DFT results

## hexagonal BiInBa (P6₃/mmc)
PBEsol results
computed band gap: 0.00 eV